Computed values

* YSc$_2$Al$_6$ in P6/mmm: PBEsol frequency of the lowest Γ-point optical mode (negative values denote imaginary frequencies) 139.0 1/cm
* In$_3$GaPSb$_3$ in Cm, (010)-oriented surface, 6.6 Å thin film: HSE06 calculated minimum direct energy gap 1.093 eV